Calculated properties

## purple gold (AuAl2) (space group Fm-3m), Ru in solid solution, element-rich limits at μ_i = μ_i(pure element) or where a vacancy formation energy reaches zero, other compounds neglected
RPBE on r2SCAN geometries results
remark: the same calculation in r2SCAN missed its lab check; this route is in doubt
Au-rich equilibrium activation enthalpy of diffusion via V_Al, with its most stable site as the zero of energy: 2.88 eV
Q (V_Al mechanism, equilibrium, Al-rich, from the most stable site): 5.38 eV